## orthorhombic PdSi, -3.6% biaxial strain in the (100) plane, other dimensions held
hybrid DFT (HSE06) results
lowest optical-branch frequency at the BZ center (negative for an imaginary mode): 107.8 1/cm

## La2Mn2O3Te2 (space group Immm)
DFT-PBEsol results
lowest optical-branch frequency at the BZ center (negative for an imaginary mode): 55.47 1/cm

## alpha-NiS
DFT (r2SCAN) results
lowest optical-branch frequency at the BZ center (negative for an imaginary mode): 96.81 1/cm

## YRuCu (space group Imma), +2% biaxial strain in the (001) plane
PET-OMat-S (machine-learned potential) results
lowest optical-branch frequency at the BZ center (negative for an imaginary mode): 100.3 1/cm

## SrBi2HfO6 (space group R3)
MACE-MPA-0 (machine-learned potential) results
lowest optical-branch frequency at the BZ center (negative for an imaginary mode): 65.06 1/cm

## ZrAuAl (space group F-43m)
PBEsol0 results
lowest optical-branch frequency at the BZ center (negative for an imaginary mode): 203.1 1/cm

## Cu2Al3 (space group P-3m1), on the lattice of Ru2Al3
optPBE-vdW results
lowest optical-branch frequency at the BZ center (negative for an imaginary mode): 94.07 1/cm

## L12 TaIr3 (space group Pm-3m), at 2 GPa
DFT-PBEsol results
lowest optical-branch frequency at the BZ center (negative for an imaginary mode): 132.4 1/cm

## Cu2ZnCl4 (space group P-42m)
DFT (r2SCAN) results
lowest optical-branch frequency at the BZ center (negative for an imaginary mode): 45.46 1/cm
ε∞ (isotropic average): 3.669
directionally averaged long-wavelength refractive index: 1.915

## LiLa2AuO2Se2 (space group P-4m2)
DFT (LDA) results
lowest optical-branch frequency at the BZ center (negative for an imaginary mode): 37.66 1/cm

## PdAu2Zn2 (space group R-3m), at 4.5 GPa
DFT (r2SCAN) results
lowest optical-branch frequency at the BZ center (negative for an imaginary mode): 98.87 1/cm

## CuZnBi (space group F-43m)
optB88-vdW results
lowest optical-branch frequency at the BZ center (negative for an imaginary mode): 87.77 1/cm

## NbGe2 (space group I4/mmm), on the lattice of VGe2
DFT-PBEsol results
lowest optical-branch frequency at the BZ center (negative for an imaginary mode): 208.3 1/cm

## Li6YLuSb4 (space group C2/m)
PET-OMAD-S (machine-learned potential) results
lowest optical-branch frequency at the BZ center (negative for an imaginary mode): 53.04 1/cm

## MoNi2Al (space group P4/mmm), +4.5% shear strain between [110] and [001]
hybrid DFT (HSE06) results
lowest optical-branch frequency at the BZ center (negative for an imaginary mode): 149.8 1/cm

## PtI2Br2 (space group P2/m)
DFT (LDA) results
lowest optical-branch frequency at the BZ center (negative for an imaginary mode): 47.04 1/cm

## Pt (space group Cmcm)
SG4 results
lowest optical-branch frequency at the BZ center (negative for an imaginary mode): -43.33 1/cm

## BaAg3Ge (space group I4mm), on the lattice of BaAg3Pb
hybrid DFT (HSE06) results
lowest optical-branch frequency at the BZ center (negative for an imaginary mode): 15.73 1/cm

## SrZn3Ga (space group I4mm)
DFT (r2SCAN) results
lowest optical-branch frequency at the BZ center (negative for an imaginary mode): 64.95 1/cm

## Sc6InBi2S3 (space group C2/m), on the lattice of Sc6InGa2S3
DFT (r2SCAN) results
lowest optical-branch frequency at the BZ center (negative for an imaginary mode): 45.51 1/cm

## CdBe4S2Se3 (space group Imm2), +3% uniaxial strain along [010], other dimensions held
DFT (r2SCAN) results
lowest optical-branch frequency at the BZ center (negative for an imaginary mode): 51.97 1/cm
ε∞ (isotropic average): 5.585
directionally averaged long-wavelength refractive index: 2.363

## TiVGe2Si2 (space group F222)
PET-MAD-S 1.6 (machine-learned potential) results
lowest optical-branch frequency at the BZ center (negative for an imaginary mode): 131.6 1/cm

## SrHgAsH (space group P3m1)
DFT-PBEsol results
lowest optical-branch frequency at the BZ center (negative for an imaginary mode): 87.57 1/cm

## VNi6Bi (space group P4/mmm), -2% biaxial strain in the (001) plane
DFT-PBEsol results
lowest optical-branch frequency at the BZ center (negative for an imaginary mode): -32.70 1/cm